DFT results

1. ScSeS [P2_1]: r2SCAN meta-GGA lattice constant a 3.866 Å, lattice constant b 5.026 Å, lattice constant c 6.617 Å, density 4.138 g/cm³, mean distance to the nearest neighbour 2.534 Å, β of the conventional cell 103.2 °
2. Ti5Al2C2N [R-3m]: r2SCAN meta-GGA lattice constant a 3.042 Å, lattice constant c 48.16 Å
3. Sc2InAlC [P4/mmm], substitutional Cd impurity at the In site (CdIn), 1 in 6: r2SCAN meta-GGA lattice constant a 4.611 Å, lattice constant c 3.996 Å, mean distance from the doped site to its 12 nearest neighbours 3.114 Å, change in volume per atom -0.072 %
4. V5S8 [C2/m], substitutional Fe impurity at the vanadium site (Fe_V) (site 1 of 3), 1 in 10: DFT (PBEsol) lattice constant a 11.11 Å, lattice constant b 6.499 Å, lattice constant c 7.657 Å, mean distance from the doped site to its 6 nearest neighbours 2.280 Å, change in volume per atom -2.826 %
5. BaCoS2O8 [R-3]: r2SCAN meta-GGA lattice constant a 4.895 Å, lattice constant c 21.95 Å
6. Heusler-type Mn3Si, substitutional Ni impurity at the Si site (NiSi), 1 in 8: r2SCAN meta-GGA (remark: doubtful: the cells may be in different spin or electronic states, so their differences needn't come from the stated change) lattice constant a 5.802 Å, mean distance from the doped site to its 8 nearest neighbours 2.494 Å, change in volume per atom 13.05 %
7. CuTiGe [I4/mmm]: r2SCAN meta-GGA lattice constant a 3.634 Å, lattice constant c 13.13 Å
8. Ba5Bi2O2 [C2/m]: r2SCAN meta-GGA lattice constant a 14.28 Å, lattice constant b 5.618 Å, lattice constant c 8.158 Å
9. Zr4SnS8 [R-3m]: r2SCAN meta-GGA lattice constant a 7.280 Å, lattice constant c 20.56 Å
10. TiAg2Al9 [P4/mmm]: r2SCAN meta-GGA lattice constant a 3.968 Å, lattice constant c 12.35 Å
11. Sc2Pt3IrGe4 [C222], substitutional Al impurity at the Ge site (AlGe) (site 1 of 3), 1 in 12: r2SCAN meta-GGA lattice constant a 5.629 Å, lattice constant b 5.636 Å, lattice constant c 10.87 Å, mean distance from the doped site to its 8 nearest neighbours 2.663 Å, change in volume per atom -0.365 %
12. HfFePdAl [I-4m2]: DFT (PBEsol) lattice constant a 4.353 Å, lattice constant c 6.224 Å